First-principles data

compound	system	method	remark	log10 of the probability of reaction per impinging gas molecule at 300 °C, provided the layer does not block it
surface step HCOOH* → HCO* + OH* on Ru (10-15) precovered by 1.8 (Cp) per nm²	supercell area of 1.69 nm²	harmonic transition-state theory on rev-vdW-DF2	this method missed its lab check on clean surfaces' barriers; any barrier to entering the layer is left out	0.0